Calculated properties

| Compound | Space group | Functional | Magnetization M [Bohr magnetons per atom] |
|---|---|---|---|
| monoclinic Zr8Ag32TeSe31 | Cm | HSEsol | 0.00 |